Simulation summary

Compound & Space group & Case & Functional & Remark & Result \\
\hline
p(2×1)-O/Mo(110) (0.5 ML, threefold hollow) & - & surface O atom (bonded to 3 Mo, and to Hf of the adsorbate; 0.2 Å above the adsorbate-free surface's top heavy atom; one of 2 alike) beside reacted HfCp(NMe2)3 (split into C9H17HfN2 (on Mo and O) and C2H6N (on Mo)), coverage 0.89 per nm² & r2SCAN+rVV10 & other products may be lower & shortest bond length O-Mo 2.07 Å; longest bond length O-Mo 2.15 Å; bond length O-Hf (to the adsorbate) 2.19 Å \\
diamond cubic Si & Fd-3m & Ni on Si's site, neutral, 1e20 defects/cm³ & r2SCAN + T-matrix and Boltzmann transport & this method missed its lab check; the change in the bonds probably reaches beyond the atoms calculated; rough, as its electronic state depends on the k-points; rough, as an atom is too loosely held to be harmonic & mean phonon-defect scattering rate from the force-constant change alone (1 THz) 130 ns⁻¹; mean phonon-defect scattering rate from the force-constant change alone (1.5 THz) 230 ns⁻¹; mean phonon-defect scattering rate from the force-constant change alone (2 THz) 69 ns⁻¹; mean phonon-defect scattering rate from the force-constant change alone (3 THz) 140 ns⁻¹; mean phonon-defect scattering rate from the force-constant change alone (4 THz) 110 ns⁻¹; mean phonon-defect scattering rate from the force-constant change alone (6 THz) 110 ns⁻¹ \\
amorphous In-Ga oxide (In:Ga = 1:1) & - & O atom (bonded to 3 In and 1 Ga; 3.93 Å from the defect) at an O vacancy holding one H (charge -1; as H on metal; the missing O was bonded to 3 In; nearest metals In at 1.7 Å, In at 1.9 Å, In at 2.4 Å, Ga at 3.4 Å and In at 3.4 Å) & r2SCAN & not checked against measurements; a learned potential made the glass; metals trap two of the electrons, and in HSE06 such forms are almost never as stable as charge +1; without the cell's charged background, about 0.2 eV higher per unit of positive charge; with the core hole its sign may differ & initial-state O 1s binding-energy shift (relative to its element's mean in the defect-free film) -0.64 eV; initial-state O 1s binding-energy shift (relative to the same atom without the defect) 0.02 eV \\
amorphous InGaZnO4 (a-InGaZnO4) & - & Ga atom (bonded to 5 O; 2.86 Å from the defect) at interstitial H (charge +1; as a hydroxyl; nearest metals Zn at 2.2 Å, In at 2.6 Å, Ga at 2.7 Å, In at 2.8 Å and Ga at 2.9 Å) & r2SCAN & such values missed their lab check; a learned potential made the glass & quadrupole coupling C_Q of ⁷¹Ga -11.7 MHz; field-gradient asymmetry η 0.72 \\
AlMe2Cl adsorbed on α-quartz SiO2(0001) with 9.7 F per nm² & - & coverage 0.70 per nm², intact & ωB97M-V//r2SCAN+rVV10 & not checked against measurements; at best metastable, as a reacted form is lower in r2SCAN+rVV10 & adsorption energy (against half a free [AlMe2Cl]2 molecule) 0.14 eV \\
Al(C2H5)2Cl adsorbed on Al-terminated θ-CuAl2(001) & - & - & RPBE//rev-vdW-DF2 & the same calculation in rev-vdW-DF2 missed its lab check & adsorption energy (negative if bound) -0.50 eV; formation energy (against Al(s), CH4(g), HCl(g) and H2(g)) 1.64 eV \\
In-Ga-Zn oxide (amorphous, 5:1:3 metal atomic ratio) & - & Zn atom (bonded to 4 O; 3.51 Å from the defect) at an O vacancy (charge +2; the missing O was bonded to 2 In, 1 Ga and 1 Zn; nearest metals In at 2.3 Å, In at 2.3 Å, Zn at 2.5 Å, Ga at 2.9 Å and In at 3.3 Å) & HSE06 on r2SCAN geometries & such values missed their lab check; a learned potential made the glass; the structure isn't a minimum in HSE06; includes a lasting rearrangement of the glass & quadrupole coupling C_Q of ⁶⁷Zn 36.6 MHz \\
isolated Ge⁰–La⁰ atom pair & - & lowest electronic state found, the interaction energy over the bare nuclei's repulsion & scalar-relativistic r2SCAN & not checked against measurements; r2SCAN's free La atom has a configuration that isn't the lowest in CCSD(T) & screening function (1 Å apart) 0.00761; screening function (1.1 Å apart) 0.00556; screening function (1.2 Å apart) 0.00408; screening function (1.3 Å apart) 0.00297; screening function (1.4 Å apart) 0.00212; screening function (1.5 Å apart) 0.00148 \\
gas-phase reaction Ti(GeH3)(NMe2)3 → Ti(NMe2)3 + GeH3 & - & - & r2SCAN-D4//PBE0-D3(BJ) & not checked against measurements & bond dissociation enthalpy at 298 K 247.2 kJ/mol \\
polar orthorhombic (Pca2_1) HfO2, Y on 6.25% of cation sites, compensating O vacancies on 1.56% of O sites, uncompensated O vacancies on 3.12% of O sites & - & stress-free, one quasi-random Hf30Y2O61 cell, single domain, axis 1 the long one and 3 along the polarization as counted from fluorite & HSE06 & not checked against measurements; an electronic state is unsure & elastic constant C11 355 GPa; elastic constant C22 387 GPa; elastic constant C33 376 GPa; elastic constant C23 126 GPa; elastic constant C13 106 GPa; elastic constant C12 141 GPa \\
dissociation of RhO(OH)2⁺ into RhO(OH) and OH⁺ in the gas phase & - & - & ωB97M-V//ωB97X-D3(BJ) & not checked against measurements; a ground state's spin is unsure & dissociation energy at 0 K 5.67 eV \\
reaction Mo(CH3C(CH2)(CH3)N)* → Mo* + CH3C(CH2)(CH3)N* on Si-terminated tetragonal MoSi2(112) & - & - & rev-vdW-DF2 & this method puts whole depositions too far uphill; the surface itself rearranges & reaction energy (each species adsorbed separately) -0.03 eV \\
gas-phase reaction Rh(Me-amd)(CO)2 → Rh(CO)2 + Me-amd & - & Me-amd: N,N'-dimethylacetamidinate & r2SCAN+rVV10//PBE0-D3(BJ) & not checked against measurements & reaction enthalpy at 298 K 372.8 kJ/mol \\
the coincidence interface of tetragonal MoSi2(110) with Ti(0001) & - & matched at 4:9 surface cells, rotated by 0.1°, Ti strained by 2.8% and 2.5% & RPBE & not checked against measurements; an idealized interface & work of cleaving inside the MoSi2, leaving its interfacial layer attached 3.29 J/m² \\
clean W(110) surface & - & tetrakis(ethylmethylamido)hafnium adsorbed on a full inhibitor layer of butanal (bound by butanal → C4H7O* + ½ H2; 4.0 per nm²), 1.48 nm² cell & optB88-vdW//r2SCAN+rVV10 & not checked against measurements & molecular adsorption energy (negative if bound) -0.92 eV \\
isolated Ru adatom at the A step of stepped Rh(111) (square microfacet) & - & - & r2SCAN+rVV10 & this method missed its lab check on metal adatoms; functionals disagree on its spin; the slab's magnetism may be an artefact & adsorption energy at the step's foot, from the free atom (negative if bound) -5.868 eV \\
CoSi2 (cobalt silicide) & No. 225 & unsupported (111) film with a thickness of 3.07 nm, made, 30 atomic layers, both faces Si-terminated and cut 0.77 Å above the next Co layer, with 8.2 F atoms/nm² adsorbed in an ordered layer on the top face, 300 K, current along [10-1], by projection on atomic spheres & r2SCAN & - & share of the ballistic conductance (layer 18 from the top, Si) 1.0 %; share of the ballistic conductance (layer 19 from the top, Si) 1.0 %; share of the ballistic conductance (layer 20 from the top, Co) 7.8 %; share of the ballistic conductance (layer 21 from the top, Si) 1.0 %; share of the ballistic conductance (layer 22 from the top, Si) 1.0 %; share of the ballistic conductance (layer 23 from the top, Co) 8.5 % \\
bare Ni(111) surface & - & ordered monolayer of the thiol C4H10S (R-SH → RS* + ½ H2, R = butyl) & optB88-vdW on rev-vdW-DF2 geometries & this kind of calculation missed its lab check & packing density with the lowest energy per molecule (out of 3.85, 4.81 and 5.5) 4.81 molecules/nm² \\
m-HfO2 & - & Se-on-O substitution (Se_O), on the O site with 3 Hf neighbours at a mean 2.08 Å, net spin 1 μB at charge +1 and 0 μB at charge 0 & HISS & it has rearranged away from the named sites; one charge is never the lowest (negative U) & mass-weighted displacement ΔQ between the charge states (+1/0) 3.28 amu^½ Å; largest displacement of an atom between the charge states (+1/0) 0.26 Å \\
amorphous In-Zn oxide (In:Zn = 1:2) & - & O atom (bonded to 1 In and 3 Zn; 3.47 Å from the defect) at interstitial H (charge -1; as a hydroxyl; nearest metals Zn at 2.4 Å, Zn at 2.5 Å, In at 2.6 Å, In at 2.6 Å and In at 2.8 Å) & r2SCAN & not checked against measurements; a learned potential made the glass; it may ionize in a larger cell; metals trap two of the electrons, and in HSE06 such forms are almost never as stable as charge +1; includes a lasting rearrangement of the glass; without the cell's charged background, about 0.2 eV higher per unit of positive charge; with the core hole its sign may differ & initial-state O 1s binding-energy shift (relative to its element's mean in the defect-free film) -0.01 eV; initial-state O 1s binding-energy shift (relative to the same atom without the defect) -0.14 eV \\
layered hexagonal (held flat) Al0.67Sc0.33N with Mg on 4.17% of the cation sites and O on 4.17% of the anion sites & - & stress-free, one quasi-random Al30Sc16Mg2N46O2 cell & LDA & the same calculation in HSE06 missed its lab check & calculated band gap (counting any defect levels) 1.6 eV \\
isolated He⁰–He⁰ atom pair & - & lowest electronic state found, head-on collision, by centre-of-mass energy & scalar-relativistic CCSD(T) & the same calculation in r2SCAN missed its lab check on noble gases' repulsion below 80 eV & distance of closest approach (at 1 eV) 1.334 Å; distance of closest approach (at 3 eV) 1.070 Å; distance of closest approach (at 10 eV) 0.768 Å; distance of closest approach (at 30 eV) 0.4788 Å; distance of closest approach (at 100 eV) 0.2319 Å; distance of closest approach (at 300 eV) 0.1156 Å \\
amorphous In-Ga-Zn oxide (In:Ga:Zn = 1:3:2) & - & O atom (bonded to 1 In and 2 Ga; 2.96 Å from the defect) at an O vacancy holding two H (charge +2; as one H on metal and a hydroxyl; the missing O was bonded to 1 In, 1 Ga and 2 Zn; nearest metals Ga at 1.7 Å, Zn at 2.1 Å, Zn at 2.3 Å, In at 2.8 Å and Ga at 3.5 Å) & r2SCAN & not checked against measurements; a learned potential made the glass; without the cell's charged background, about 0.2 eV higher per unit of positive charge; with the core hole its sign may differ & initial-state O 1s binding-energy shift (relative to its element's mean in the defect-free film) 0.23 eV; initial-state O 1s binding-energy shift (relative to the same atom without the defect) 0.15 eV \\
clean Cu(111) surface & - & reaction RuO4 → RuO3* + O* at a full inhibitor layer of trichloro(propyl)silane (bound by Si(nPr)Cl3 → SiC3H7Cl2* + Cl*; 2.0 per nm²), less one molecule per cell,, 1.48 nm² cell & r2SCAN+rVV10 & not checked against measurements; the inhibitors move aside, over an unknown barrier & transition-state energy (relative to the separated reactants) -2.95 eV; activation barrier (from the adsorbed state) 0.68 eV; shift of the transition-state energy by the inhibitor (inhibited less uninhibited surface, each at its best site) -0.14 eV; reaction energy (from the separated reactants to the adsorbed products) -3.10 eV \\